First-principles data

[r²SCAN+rVV10] α-cristobalite SiO2(101) slab bearing 4.9 single silanols (≡Si-OH) per square nanometer of surface, band of the Mo-Cl stretch of Cl bonded to Mo (mixed with the skeletal bend at Mo bonded to Cl and three O; one mode per cell) at the reacting site after the step O-SiMe3* + MoO2Cl2 → O-MoO2Cl* + SiMe3Cl (earlier: SiMe3(NMe2) binds at O-H and loses NMe2 as HNMe2), 1.6 nm² per periodic cell (remark: not checked against measurements; the product may have lower forms; less sure, as it couples to atoms that were held): infrared intensity I_⊥ (per cell, field perpendicular to the surface plane) = 26 km/mol
[rev-vdW-DF2] clean (0001) surface of ruthenium, band of the antisymmetric W-C stretch of C bonded to O and W (one mode per cell) at the reacting site before the step W(CO)5* → W(CO)4* + CO* (earlier: W(CO)6 dissociates at its bond to CO), 1.0 nm² per periodic cell (remark: not checked against measurements): infrared intensity I_⊥ (per cell, field perpendicular to the surface plane) = 0.0 km/mol
[PBEsol] Si0.5Ge0.5(100) dimer row with OH on Si and H on Ge in every dimer, alternating side to side, band of the rock of CH3 bonded to N (the 2nd highest in wavenumber of 3 such; 3 modes per cell) at the reacting site after the step O-H* + Hf(NMe2)4 → O-Hf(NMe2)3* + HNMe2, 1.2 nm² per periodic cell (remark: not checked against measurements; one random arrangement of the alloy; the product may have lower forms): infrared intensity I_⊥ (per cell, field perpendicular to the surface plane) = 2.1 km/mol
[PBEsol] (0001) face of beta-Si3N4 carrying 6.0 NH2 sites and 6.0 NH sites per nm², band of the N-H stretch of hydrogen-bonded NH bonded to two Si (one mode per cell) at the reacting site after the step Ru(dmbd)(CO)3 → Ru(dmbd)(CO)2* + CO (dmbd = 2,3-dimethylbutadiene), 1.5 nm² per periodic cell (remark: not checked against measurements; the product may have lower forms): infrared intensity I_⊥ (per cell, field perpendicular to the surface plane) = 8.6 km/mol